According to PBEsol ΔSCF on r2SCAN+rVV10 geometries, a surface Si atom (bonded to 3 Si, and to S of the adsorbate; 0.5 Å below the adsorbate-free surface's top heavy atom) beside intact adsorbed BuSH on unpassivated silicon (100) in the p(2×2) tilted-dimer structure (coverage = 0.85/nm2) (remark: its lab check passed, but had no case like this) has a Si 2p3/2 binding energy (referenced to the vacuum level of the adsorbate-free surface, calibrated to one measured line) of 104.93 eV and a Si 2p3/2 chemical shift referenced to the substrate's own Si 2p3/2 line of 0.59 eV.